First-principles data

Compound  Space group  System  Theory  Remark  Result
Lu5Ir2  C2/c  r2SCAN-optimized geometry with lattice parameters b < c < a  PBEsol + Boltzmann transport with a constant relaxation time  the same calculation in r2SCAN missed its lab check on Hall coefficients for a constant mean free path  ordinary weak-field Hall coefficient at 295 K (negative if electron-like) (averaged over directions) -5.76 ×10⁻¹⁰ m³/C
Ag_Pt in free-standing monolayer 1T-PtS2  -  -  dielectric-dependent range-separated hybrid r2SCAN  -  most stable charge with Fermi level in mid gap 0.00 e; highest stable charge 1 e; lowest stable charge -1 e
Rh(cyclo[CCHCHCHCH])(cod) adsorbed on Rh(111)  -  cod: 1,5-cyclooctadiene  optB88-vdW//rev-vdW-DF2  the same calculation in rev-vdW-DF2 missed its lab check  formation energy (against Rh(s), CH4(g) and H2(g)) 10.97 eV
a-SiO2 surface at a coverage of 4.1 OH/nm²  -  band of the bend of OH bonded to Si (mixed with the Si-O stretch of OH bonded to Si; the 3rd highest in wavenumber of 4 such; 2 modes per cell), cell area 1.5 nm²  GGA-PBEsol  not checked against measurements; one small patch, and a learned potential made the glass  infrared intensity (per cell, field normal to the surface) 200 km/mol
HZO  Pc  F substituting for O, chemically ordered alloy, most stable configuration at every charge state  HSE06 hybrid DFT  not checked against measurements  relaxation volume (charge +1, Fermi level at the valence band top) 0.7 Å³; relaxation volume (charge +1, Fermi level at the conduction band bottom) 2.5 Å³; slope of the formation energy with tensile biaxial strain in the (001) plane (charge +1, Fermi level at the valence band top) -12 meV/%; slope of the formation energy with tensile strain under uniaxial stress along [100] (charge +1, Fermi level at the valence band top) -25 meV/%
nitrided SiO2 film on the Si(110) substrate  -  model's 2 Si atoms bonded to three Si and one H in the Si in a stack  PBEsol on HSE06 geometries  atoms' shifts narrowly missed their lab check; one small model of the interface; the frozen core made Si's shifts 12% too large in test molecules  mean initial-state Si 2p binding-energy shift (relative to the mean line inside the Si) -0.35 eV; lowest initial-state Si 2p binding-energy shift (relative to the mean line inside the Si) -0.41 eV; highest initial-state Si 2p binding-energy shift (relative to the mean line inside the Si) -0.29 eV
wet-etch reaction in which aqueous OH⁻ breaks the Si-Si bond of silicon modeled as a Si(OH)2F-SiH3 cluster  -  3 added explicit waters, c(etchant) = 1 mol/L, along the associative path  LC-ωPBE-D3(BJ)/SMD//B3LYP-D4  this method missed its lab check  Gibbs energy of the reactant complex relative to the separated reactants (25 °C) -17.5 kJ/mol; Gibbs energy of the first transition state relative to the separated reactants (Si-O forms, 25 °C) 31.7 kJ/mol; Gibbs energy of the first intermediate relative to the separated reactants (adduct, 25 °C) -21.9 kJ/mol; Gibbs energy of the second transition state relative to the separated reactants (Si-Si breaks, 25 °C) 20.0 kJ/mol; Gibbs energy of the second intermediate relative to the separated reactants (with the bond broken and a new group on the center, 25 °C) -5.5 kJ/mol; Gibbs energy of the third transition state relative to the separated reactants (H transfer, 25 °C) -7.2 kJ/mol
amorphous Al2O3 with 7.2×10¹⁴ OH/cm²  -  reaction [C5HF6O2]* + Mo(CO)6 → [C5HF6O2]Mo(CO)5* + CO at a full inhibitor layer of hexafluoroacetylacetone (enol) (bound by Hhfac + OH* → C5HO2F6* + H2O; 2.7 per nm²), 1.11 nm² supercell  optB88-vdW//r2SCAN+rVV10  not checked against measurements; from a constrained structure, not a true saddle; one patch of a glass that a learned potential made; the slab has a lower form  transition-state energy (relative to the separated reactants) 1.23 eV; activation barrier (from the adsorbed state) 1.92 eV